First-principles data

Compound  Symmetry  Case  Functional  Remark  Result
α-quartz GeO$_{2}$  -  Pd hopping between interstitial positions, 2+ charge state  RPA+ on r²SCAN's orbitals  this method missed its lab check  migration barrier (along [0 0 1]) 0.89 eV
ZnTe  -  Ag migration by the interstitial mechanism, zinc-blende, charge +1  RPA+ on r²SCAN's orbitals  this method missed its lab check  migration barrier (in all three dimensions) 0.24 eV
La$_{3}$Si$_{2}$  P4/mbm  La hopping between interstitial positions, path: the easiest  r²SCAN on a learned potential's paths  -  migration barrier 0.14 eV
InP  -  Zr migration by the interstitial mechanism, zinc-blende, charge +4  r²SCAN  -  migration barrier (in all three dimensions) 2.38 eV